DFT (PBEsol) gives Ag substituting for Cu (10-fold site) in Ir2Cu3Al5 in C2/m (1 in 12) an electronic DOS in a window of about ±0.4 eV centered on the Fermi energy of 0.309 states/eV per atom.

DFT (PBEsol) gives Se substituting for N in CaCo2B2N in I4/mmm (1 in every 5 substituted) an electronic DOS in a window of about ±0.4 eV centered on the Fermi energy of 0.697 states/eV per atom, a spin polarization near the Fermi level of -5.25 %, a total magnetization of the cell of 0.414 μB and a maximum local spin moment of 0.100 μB.

HSE06 hybrid DFT predicts that Ag substituting for Cu in LaNi4Cu in F-43m (1 in every 4 substituted) has an electronic DOS in a window of about ±0.4 eV centered on the Fermi energy of 0.571 states/eV per atom.

MS-B86bl gives L11 PtCu in R-3m an electronic DOS in a window of about ±0.4 eV centered on the Fermi energy of 0.532 states/eV per atom.

rev-vdW-DF2 predicts that Ca2PdAuAl2Ge2 in Pm has an electronic DOS in a window of about ±0.4 eV centered on the Fermi energy of 0.324 states/eV per atom.

r2SCAN meta-GGA predicts that Ca substituting for Ba (4-fold site) in Ba5SrMg4 in P4/mmm (1 in 20) has an electronic DOS in a window of about ±0.4 eV centered on the Fermi energy of 1.002 states/eV per atom.

HSE12s predicts that a neutral Hf-site vacancy (next to 2 Ga, 2 Hf and 10 Zn) in Hf2Zn3Ga in Pmm2 (supercell size: 36 atoms) has an electronic DOS in a window of about ±0.4 eV centered on the Fermi energy of 0.372 states/eV per atom.

r2SCAN-L predicts that Si substituting for Ga in Mg3GaSn4 in Pmmm (1 in every 4 substituted) has an electronic DOS in a window of about ±0.4 eV centered on the Fermi energy of 0.439 states/eV per atom.